First-principles data

DFT (r2SCAN) predicts that Co at the Σ7 (321)[-111] symmetric tilt grain boundary in fcc Ir (one solute atom per 0.83 nm²) (remark: this method missed its lab check) has an energy change on moving the solute from a substitutional site in bulk Ir to the most stable segregation site of -0.06 eV.
RPBE gives Zn at the coincidence interface of Ir(111) with Ti-terminated TiN(111) (one solute atom per 1.02 nm², matched at 16:13 surface cells, rotated by 13.9°, TiN strained by 0.8% and 0.8%) (remark: not checked against measurements; an idealized interface, with no sites tried inside the TiN) an energy change on moving the solute from a substitutional site in bulk Ir to the most stable segregation site of -0.19 eV.
DFT (r2SCAN) predicts that Mo at the coincidence interface of Ir(111) with O-terminated α-quartz SiO2(0001) (substituting for Ir 0.7 Å from the interface plane, one solute atom per 0.83 nm², matched at 13:4 surface cells, rotated by 13.9°, SiO2 strained by -0.4% and -0.4%) (remark: not checked against measurements; an idealized interface, with no sites tried inside the SiO2; the partner has distorted) has a segregation energy from substitutional solution in bulk iridium (negative when the solute is bound) of -1.23 eV.